Q: What does r²SCAN+SOC give for the (110) surface of NbSeI in F-43m (9.4 Å film) (remark: doubtful: it includes the strain energy of another functional's geometry)?
A: The E_surf is 0.7 J m-2.

Task: estimate the PET-OMat-S (machine-learned potential) result for Ti2NbSb in P4/mmm.
Answer: GH 55.49 GPa, Young's modulus (Voigt–Reuss–Hill average) 144.9 GPa, elastic constant C11 182.7 GPa, elastic constant C12 103.7 GPa, elastic constant C13 74.93 GPa and elastic constant C33 248.7 GPa

Task: estimate the PBEsol result for a wurtzite MnTe(112̄0) slab (8.9 Å thick) (remark: not the ground state).
Answer: DOS spin polarization near EF -73.28 % and maximum spin magnetic moment on a single atom 4.330 μB

Task: estimate the r²SCAN+SOC result for platinum incorporated on the copper sublattice (site 3 of 4) in rhombohedral Cu₃Ni in R3̄m (Pt doping level: 4.17%).
Answer: D(E) averaged from about 0.4 eV below to about 0.4 eV above EF 0.616 states/eV per atom